With SevenNet-l3i5 (machine-learned potential), we obtain for 4H-copper in P63/mmc a c44 of 39.60 GPa.